First-principles data

Calculations on As substituting for Bi (site 1 of 2) in KNaMg2Bi2 [P4mm] (1 in 8) with PBEsol yield a theoretical maximum gap around the Fermi energy of 0.204 eV and a theoretical highest occupied to lowest unoccupied eigenvalue gap of 0.204 eV.
With HSE06, we obtain for FrY2F7 [Cmmm] a theoretical maximum gap around the Fermi energy of 8.506 eV and a theoretical highest occupied to lowest unoccupied eigenvalue gap of 8.506 eV.